According to HSE06 hybrid DFT, BaInAs(100) surface (space group No. 62) (film 7.8 angstroms in thickness) has a calculated energy band gap of 0.00 eV.
At the DFT-LDA level, RbNa4I5(110) surface (space group No. 12) (film 8.8 angstroms in thickness) shows a calculated energy band gap of 3.48 eV.
According to HSE06+D3(BJ), a sheet of HfPtSe2Te2 (space group No. 8) (1L nanosheet) has a calculated energy band gap of 0.71 eV.
According to HSE06 hybrid DFT, a (11-20) film of BaAgSi (approximately 11 Å thick, indexed in the ordered unit cell, with Au on the outermost Ag sites) has a calculated energy band gap of 0.00 eV.
At the DSH level, Ca2MgTeS2 (space group No. 71) shows a calculated energy band gap of 3.03 eV.
At the DFT-LDA level, In5N2P2Sb (space group I-4m2) shows a calculated energy band gap of 0.00 eV.
At the HSE06 hybrid DFT level, Zr6ZnSb2 (space group No. 189) shows a calculated energy band gap of 0.00 eV.
At the HISS level, ErV2Ga4 (space group I4/mmm) shows a calculated energy band gap of 0.00 eV.